Computed values

Formula; System; Functional; Remark; Quadrupole coupling C_Q of ¹⁷O [MHz]
amorphous InGaZnO4 of low density (5.53 g/cm³); "O atom (bonded to 3 In and 1 Zn; 3.19 Å from the defect) at interstitial H (charge -1; as H on metal; nearest metals In at 1.8 Å, In at 2.3 Å, Ga at 3.2 Å, Zn at 3.5 Å and Ga at 3.5 Å)"; HSE06 on r2SCAN geometries; "such values missed their lab check; a learned potential made the glass; usually not the lowest form at this charge"; -1.98